With r²SCAN, we obtain for a Re_Zn center in monoclinic zinc molybdate [P2/c] (1/4 substitution) a net spin moment of the cell of 1 μB.
Calculations on a Ge_Nb center in tetragonal niobium oxide arsenate [P4/n] (1/8 substitution) with HISS yield a net spin moment of the cell of 1 μB and a largest spin moment on one atom of 0.869 μB.
With mTASK, we obtain for a neutral H interstitial in MnB2SnO6 [R-3] (40-atom cell) a net spin moment of the cell of 19 μB and a largest spin moment on one atom of 4.705 μB.
With GGA-PBEsol, we obtain for a neutral V_Ga center (site 2 of 6) in monoclinic Ga6Al2N5P3 [Pm] (32-atom simulation cell) (remark: doubtful: the moment doesn't fit the electron count, so bands are partly filled on this k-mesh) a net spin moment of the cell of 1.441 μB and a largest spin moment on one atom of 0.313 μB.
Calculations on Cl substituting for O in cubic antiperovskite Ca3GeO [Pm-3m] (1 in 8) with r²SCAN (remark: doubtful: the moment doesn't fit the electron count, so bands are partly filled on this k-mesh) yield a net spin moment of the cell of 0.501 μB and a largest spin moment on one atom of 0.009 μB.
Calculations on a Li_Mg center in antiperovskite MgCo3C [Pm-3m] (1/8 substitution) with GGA-PBEsol (remark: doubtful) yield a net spin moment of the cell of 8.89 μB.
Calculations on a neutral V_Br center in cubic Rb2ReBr6 [Fm-3m] (36-atom simulation cell) with r2SCAN+rVV10 (remark: not the ground state) yield a net spin moment of the cell of 13 μB and a largest spin moment on one atom of 2.777 μB.
Calculations on a Sb_As center in hexagonal CeNiAs [P-6m2] (1/8 substitution) with TM yield a net spin moment of the cell of 6.142 μB and a largest spin moment on one atom of 0.642 μB.
With r2SCAN+D3(BJ)-ATM, we obtain for a Be_Si center in orthorhombic zinc metasilicate [Ibam] (1/8 substitution) a net spin moment of the cell of 2 μB and a largest spin moment on one atom of 0.447 μB.
With GGA-PBEsol, we obtain for Er substituting for V in zircon-type LuVO4 [I41/amd] (1 in 6) a net spin moment of the cell of 3 μB and a largest spin moment on one atom of 2.833 μB.
Calculations on a Ge_Al center in rhombohedral SrAl2As2 [R-3m] (1/14 substitution) with r2SCAN+D3(BJ) yield a net spin moment of the cell of 1 μB and a largest spin moment on one atom of 0.135 μB.
With PBEsol+SOC, we obtain for a Co_Ga center in monoclinic CaGaAlS4 [C2/c] (1/6 substitution) a net spin moment of the cell of 3.996 μB, a largest spin moment on one atom of 2.369 μB and a largest orbital moment on one atom, in size of 0.088 μB.
With r2SCAN0, we obtain for a neutral V_As center (4-fold site) in orthorhombic FeAs2O [Pmc21] (32-atom simulation cell) a net spin moment of the cell of 1 μB and a largest spin moment on one atom of 3.661 μB.
With r²SCAN, we obtain for W substituting for Si (site 2 of 3) in orthorhombic BaSi2 [Pnma] (1 in 16) a net spin moment of the cell of 4 μB and a largest spin moment on one atom of 1.847 μB.
Calculations on a neutral Xe interstitial in MgFeCo3O8 [R-3m] (26-atom cell) with HSE12s yield a net spin moment of the cell of 6 μB and a largest spin moment on one atom of 4.033 μB.
Calculations on a Fe_Mn center in triclinic Cs2MnSnTe4 [P-1] (1/4 substitution) with r²SCAN yield a net spin moment of the cell of 19 μB and a largest spin moment on one atom of 4.504 μB.
Calculations on a Hf_Nb center in fergusonite yttrium niobate [C2/c] (1/4 substitution) with r2SCAN+rVV10 yield a net spin moment of the cell of 1 μB and a largest spin moment on one atom of 0.252 μB.
With PBE0, we obtain for Zn substituting for Al in rhombohedral LaAlO3 [R-3c] (1 in 14) a net spin moment of the cell of 1 μB and a largest spin moment on one atom of 0.103 μB.
With Hartree-Fock, we obtain for Br substituting for S (site 1 of 2) in Hf3ZrS2Se6 [P3m1] (1 in 8) (remark: doubtful: the run may have ended in a false, metastable or unconverged electronic or spin state) a net spin moment of the cell of 0.500 μB and a largest spin moment on one atom of 0.096 μB.
With r2SCAN+D3(BJ)-ATM, we obtain for a neutral Br vacancy in NbOBrI2 [C2] (30-atom cell) a net spin moment of the cell of 1 μB.
With r2SCAN+rVV10, we obtain for an Au_Si center in ε-cobalt monosilicide (1/16 substitution) (remark: doubtful: the moment doesn't fit the electron count, so bands are partly filled on this k-mesh) a net spin moment of the cell of 4.014 μB and a largest spin moment on one atom of 0.549 μB.
Calculations on an As_O center in delafossite silver aluminate [R-3m] (1/14 substitution) with GGA-PBEsol yield a net spin moment of the cell of 1 μB and a largest spin moment on one atom of 0.290 μB.
With r²SCAN, we obtain for an Au_Mg center in tetragonal Mg2AgInSe4 [I-42m] (doped with 10% gold) a net spin moment of the cell of 1 μB and a largest spin moment on one atom of 0.220 μB.
Calculations on a neutral V_K center in scheelite-type potassium perrhenate (24-atom simulation cell) with r²SCAN yield a net spin moment of the cell of 1 μB and a largest spin moment on one atom of 0.161 μB.